Calculated properties

* Ba₂PdAu₃Ga₄ (space group P4̄m2, no. 115), neutral Pd-on-Ga antisite defect (PdGa) (site 1 of 3), 30-atom cell, from the pure elements: DFT-PBEsol formation energy E_f 0.34 eV
* Sr₄NiS₆ (space group R3̄c, no. 167): PET-OMat-S (machine-learned potential) Voigt–Reuss–Hill shear modulus 23.19 GPa, Hill Young's modulus EH 59.19 GPa, elastic constant C11 74.40 GPa, elastic constant C12 31.12 GPa, elastic constant C13 24.09 GPa, elastic constant C33 89.84 GPa